With OFR2, we obtain for Pd₄TiHf [No. 131] (remark: doubtful: it includes the strain energy of another functional's geometry) an energy relative to the Cmmm ordering of -6.436 meV per atom.